Computed values

Crystal; Space group; Method; Result
C10H11FeN4O3S; P-1; r2SCAN+rVV10 shifted to the HSE06 gap; "refractive index at 589 nm (at 34° from a) 1.75; refractive index at 589 nm (at 17° from b) 1.95; refractive index at 589 nm (at 46° from c) 2.27"
BaLaBi2S6; P21/c; r2SCAN+rVV10 shifted to the HSE06 gap; "refractive index at 589 nm (along b) 3.14; refractive index at 589 nm (at 13° from c) 3.43; refractive index at 589 nm (at 16° from a) 3.67"
AcTeF; P63/mmc; r2SCAN+rVV10 shifted to the HSE06 gap; "refractive index at 589 nm (across c) 2.62; refractive index at 589 nm (along c) 2.75"
Pb2Sb2Te5; P-3m1; r2SCAN+rVV10 shifted to the HSE06 gap; "refractive index at 589 nm (across c) 5.45; refractive index at 589 nm (along c) 7.50"